formula; space group; functional; calculated band-gap energy [eV]
CaAl2SiGeO8; P3; LDA; 4.18